Formula; Symmetry; Case; Theory; Remark; Result; lab value
LaYAgCu; -; film with its surfaces parallel to the (110) planes, ≈8 Å thick, Ag → Au substitution at the outermost Ag sites; HSE; -; density of states N(E) averaged over approximately EF ± 0.2 eV 0.642 states/eV per atom; -
monoclinic Cd₅SSeTe₃; Cm; neutral Se interstitial (Seᵢ), pure-element reservoirs, 30-atom supercell; MS1; doubtful: it includes the strain energy of another functional's geometry; defect formation enthalpy ΔHf 0.85 eV; -
trigonal Sc₂C (discandium carbide); P-3m1; -; GGA-PBEsol; -; density of states N(E) averaged over approximately EF ± 0.4 eV 0.824 states/eV per atom; -
monoclinic VW₃Co₄Ge₄; Pm; -; MACE-MPA-0 (machine-learned potential); -; "shear modulus (VRH average) 69.85 GPa; VRH Young's modulus 190.2 GPa; largest normal-mode wavenumber at the simulation cell's Brillouin-zone center 291.4 cm-1; VCoGe–WCoGe mixing energy (Pnma endmembers as reference) -1.299 meV atom⁻¹; ν (Hill average) 0.361; speed of sound (longitudinal, polycrystalline) 5.211 km s⁻¹"; -
antiferrodistortive strontium titanium trioxide; -; -; GGA-PBEsol; -; ΔHf -3.29 eV per atom; SrTiO3 (Pm-3m): formation enthalpy -1672.4 kJ/mol (298 K)
orthorhombic K₂Ag₂GeS₄; Fddd; -; HSE; -; "calculated largest energy gap near the Fermi level 2.898 eV; calculated energy gap between occupied and unoccupied states 2.898 eV"; -
monoclinic W₅MoIr₅Cu; Pm; Re at the W position (Re_{W}) (site 5 of 5), substituted fraction x = 1/10; LDA; -; density of states N(E) averaged over approximately EF ± 0.4 eV 0.588 states/eV per atom; -
orthorhombic MgCd₂Zn₃Te₆; Pmm2; neutral Zn vacancy (V_{Zn}) (site 2 of 3), cell size N_atoms = 24; r2SCAN+D3(BJ)-ATM; doubtful; calculated largest energy gap near the Fermi level 1.553 eV; -
monoclinic La₂Y₃ScTe₆; C2/m; Bi at the Y position (Bi_{Y}) (site 2 of 2), doped with 11.1% bismuth; r²SCAN; -; density of states N(E) averaged over approximately EF ± 0.4 eV 0.626 states/eV per atom; -
Li2BrI; Cm; (010) surface, 6.5 Å film; HISS; -; calculated Eg^dir 5.857 eV; -
trigonal PdFeTe₂; P-3m1; -; LDA; doubtful; "shear modulus (VRH average) 34.76 GPa; VRH Young's modulus 91.90 GPa; c11 131.5 GPa; c12 64.64 GPa; c13 61.16 GPa; c33 137.1 GPa"; -
RhPdZnAl; P4mm; (110) surface, 10.7 Å film; HSE; doubtful: it includes the strain energy of another functional's geometry; surface energy 1.64 J/m2; -
orthorhombic SrSc₂S₄; Cmcm; -; r²SCAN; -; ΔHf -2.30 eV per atom; -
hcp elemental barium; -; -; r²SCAN; -; "density of states N(E) averaged over approximately EF ± 0.2 eV 1.587 states/eV per atom; mean Fermi velocity ⟨vF⟩ 2.672 10⁵ m/s"; -
GaN; -; (110) film, about 8 Å thick; HSE; -; calculated E_gap 0.24 eV; -
tetragonal Ca₅Ge₃; I4/mcm; neutral interstitial He (Heᵢ), Ge-rich case, periodic cell with 32 atoms; OFR2; doubtful: it includes the strain energy of another functional's geometry; defect formation enthalpy ΔHf 0.49 eV; -
tetragonal Pd₅SnP; P4/mmm; Sb at the Sn position (Sb_{Sn}), substituted fraction x = 1/4; r²SCAN; -; substitution energy E_sub 0.60 eV; -
monoclinic Pb₄SnS₂Se₃; Cm; (010) surface, film thickness 6.4 Å; PET-OMat-S (machine-learned potential); -; surface energy 0.40 J/m2; -
cubic YScInAl; F-43m; (110) surface, film thickness 7.5 Å; r²SCAN; -; work function φ 3.85 eV; -
monoclinic WP₄; C2/c; -; GGA-PBEsol; -; bulk modulus K 154 GPa; -
triclinic Cd₅Hg₃Se₆Te₂; P1; neutral Se vacancy (V_{Se}) (site 1 of 6), pure-element reservoirs, 32-atom supercell; HSE; doubtful: it includes the strain energy of another functional's geometry; defect formation enthalpy ΔHf 1.98 eV; -
tetragonal ScFe₄As₂; P4₂/mnm; -; r²SCAN; -; magnetization M 1.24 μB/atom; -
tetragonal MgAg₂GeSe₄; I-4; Pb at the Ag position (Pb_{Ag}) (site 2 of 2), substituted fraction x = 1/8; r²SCAN; -; "lattice parameter along the a axis 6.170 Å; unit cell dimension c 11.20 Å; average distance from the dopant site to its 4 nearest neighbors 2.926 Å; lattice volume change on a per-atom basis 3.121 %"; -
Ru2CoNi3Al6; P4mm; neutral Al-on-Ni antisite (next to 8 Al, 5 Ni and 1 Ru), 48-atom cell, from the pure elements; r²SCAN; -; defect formation enthalpy ΔHf 1.53 eV; -
rhombohedral La₂Pd₆Al; R-3m; -; r²SCAN; -; "lattice parameter along the a axis 5.827 Å; unit cell dimension c 17.55 Å; mass density 9.109 g/cc; nearest-neighbor distance averaged over all atoms 2.590 Å; shortest nearest-neighbor distance 2.481 Å"; -
tetragonal Co₂CuAl₃; P4/mmm; (101) surface, film thickness 8.1 Å; HSE12s; doubtful: it includes the strain energy of another functional's geometry; surface energy 0.55 J/m2; -
orthorhombic SrMg₅In₂; Immm; Sn at the In position (Sn_{In}), substituted fraction x = 1/6; r²SCAN; -; density of states N(E) averaged over approximately EF ± 0.4 eV 0.344 states/eV per atom; -
monoclinic CoPt₄Cu₇; P2/m; -; EAM (force field); -; "shear modulus (VRH average) 47.71 GPa; VRH Young's modulus 130.7 GPa; largest normal-mode wavenumber at the simulation cell's Brillouin-zone center 264.0 cm-1; Co₅Cu₇–Pt₅Cu₇ mixing energy (Cmmm endmembers as reference) -20.77 meV atom⁻¹; ν (Hill average) 0.369; speed of sound (longitudinal, polycrystalline) 3.973 km s⁻¹"; -
monoclinic AsSe₂; C2/m; 2D form, 3-layer slab; HISS+SOC; -; IP 5.32 eV; -
tetragonal Sc₅SbTe₄; I4/m; neutral Te vacancy (V_{Te}), pure-element reservoirs, 30-atom supercell; LDA; doubtful: it includes the strain energy of another functional's geometry; defect formation enthalpy ΔHf 3.73 eV; -
monoclinic YNiZn₃; P2₁/m; (001) surface, film thickness 13.0 Å; r2SCAN+rVV10; -; work function φ 3.48 eV; -
monoclinic K₂Ti₂O₅ (potassium dititanate); C2/m; (010) surface, film thickness 5.7 Å; GGA-PBEsol; -; surface energy 0.63 J/m2; -